First-principles data

Crystal & Symmetry & System & Method & Remark & Substitution energy E_sub [eV] \\
\hline
orthorhombic CdZn4S2Se3 & Imm2, #44 & F replacing S (F_S) (next to 4 Zn), 1 in 6 & HSE06 & - & 0.18 \\
rock-salt gallium monotelluride & - & Br replacing Te (Br_Te), 1 in 27 & HSE06 & - & -0.29 \\
triclinic bismuth orthoniobate (BiNbO4) & P-1, #2 & Cu replacing Bi (Cu_Bi) (7-fold site), 1 in 4 & PBEsol & - & 3.04 \\
orthorhombic barium metatitanate (BaTiO3) & C2221, #20 & Ca replacing Ba (Ca_Ba) (site 1 of 2), 1 in 6 & r²SCAN & - & 0.61 \\
orthorhombic manganese cobalt boride (Mn2CoB2) & Cmmm, #65 & Al replacing Co (Al_Co), 1 in 6 & optPBE-vdW & doubtful: it includes the strain energy of another functional's geometry & -0.16 \\
monoclinic strontium nickel arsenide (SrNiAs2) & C2/c, #15 & P replacing As (P_As) (4-fold site), 1 in 16 & HSE06 & - & -0.07 \\
orthorhombic intermetallic Y2Pt3PdGa4 & C222, #21 & Zn replacing Ga (Zn_Ga) (site 2 of 3), 1 in 12 & r2SCAN+rVV10 & - & 0.43 \\
rhombohedral perovskite LaCuO3 & - & Lu replacing La (Lu_La), 1 in 8 & r2SCAN+SOC & doubtful: it includes the strain energy of another functional's geometry & 0.82 \\
monoclinic hafnium titanium nickel silicide (HfTi2Ni2Si3) & Pm, #6 & Cu replacing Ni (Cu_Ni) (5-fold site), 1 in 8 & r2SCAN-L & doubtful: it includes the strain energy of another functional's geometry & 0.74 \\
hexagonal Sc4P3Te & P63/mmc, #194 & Se replacing P (Se_P) (site 1 of 2), 1 in 18 & r2SCAN+SOC & doubtful: it includes the strain energy of another functional's geometry & -0.59 \\
tetragonal intermetallic Cu3Zn & I4/mmm, #139 & Li replacing Zn (Li_Zn), 1 in 9 & PBEsol & - & 0.20 \\
Ti3AuH3 & Pm-3n & Ga substituting for Au, 1 in 4 & r²SCAN & - & 0.18 \\
chalcopyrite ZnSnAs2 & I-42d & Pt substituting for Zn, 1 in 8 & r2SCAN+SOC & doubtful: it includes the strain energy of another functional's geometry & 1.05 \\
trigonal Ti2W3C2N3 & P3m1, #156 & O replacing C (O_C) (next to 6 W), 1 in 8 & PBEsol & - & 0.56 \\
Pd20Te7 & R-3 & Au substituting for Pd (site 3 of 4), 1 in 20 & PBEsol & - & 0.49 \\
monoclinic strontium indium oxide (Sr7In3O2) & P2/m, #10 & Bi replacing In (Bi_In) (next to 2 In and 10 Sr), 1 in 6 & HSE06 & doubtful: it includes the strain energy of another functional's geometry & -0.79 \\
monoclinic magnesium rhodium boride (MgRh3B) & C2, #5 & Zn replacing Mg (Zn_Mg), 1 in 6 & r²SCAN & - & 0.63 \\
hexagonal digallium trisulfide & P61, #169 & Rh replacing Ga (Rh_Ga) (site 2 of 2), 1 in 12 & PBEsol & - & 1.55 \\
9R-BaRuO3 & R-3m & La substituting for Ba (site 2 of 2), 1 in 6 & HSE06 & doubtful: it includes the strain energy of another functional's geometry & -1.79 \\
monoclinic Ga3Al5N4P4 & Pm, #6 & Hg replacing Ga (Hg_Ga) (next to 3 N and 1 P), 1 in 6 & LDA & doubtful: it includes the strain energy of another functional's geometry & 1.54 \\
tetragonal yttrium nickel boride (YNiB4) & I4/mmm, #139 & Al replacing B (Al_B) (3-fold site), 1 in 16 & LDA & doubtful: it includes the strain energy of another functional's geometry & 2.65 \\
Hf2AsP & R-3m & Zr substituting for Hf, 1 in 32 & PBEsol & - & -0.33 \\
rhombohedral sodium technetium iodide (Na2TcI6) & R-3, #148 & Te replacing I (Te_I), 1 in 24 & PET-OMAD-S (machine-learned potential) & doubtful: it includes the strain energy of another functional's geometry & 0.62 \\
rhombohedral intermetallic UAu2Sn & R-3m, #166 & Bi replacing Sn (Bi_Sn), 1 in 8 & PET-OMat-S (machine-learned potential) & - & 0.57 \\
tetragonal AgCuCdGeSe4 & I-4, #82 & Au replacing Cd (Au_Cd), 1 in 4 & r²SCAN & - & 1.75 \\
tetragonal Ag3SiTe4 & I-42m, #121 & I replacing Te (I_Te), 1 in 16 & PBEsol & - & -0.41 \\
monoclinic indium orthovanadate & C2/m, #12 & S replacing O (S_O) (site 1 of 5), 1 in 32 & r²SCAN & - & 3.43 \\
trigonal Sn3S4Se2 & P3m1, #156 & Cl replacing Se (Cl_Se) (site 1 of 2), 1 in 14 & PET-OMat-S (machine-learned potential) & doubtful: it includes the strain energy of another functional's geometry & -1.18 \\
tetragonal scandium titanium silicide (ScTiSi) & P4/nmm, #129 & Ta replacing Ti (Ta_Ti), 1 in 8 & SCAN & doubtful: it includes the strain energy of another functional's geometry & 0.18 \\
orthorhombic barium palladium chloride (BaPdCl4) & Pbcn, #60 & Ga replacing Pd (Ga_Pd), 1 in 4 & r2SCAN+D3(BJ)-ATM & - & -0.56 \\
trigonal yttrium palladium phosphide (Y2Pd6P3) & P31m, #157 & Hf replacing Y (Hf_Y), 1 in 6 & r²SCAN & - & 1.88 \\
Sr2Bi2O5 & P21/c & Zn substituting for Bi, 1 in 8 & r²SCAN & - & 1.38 \\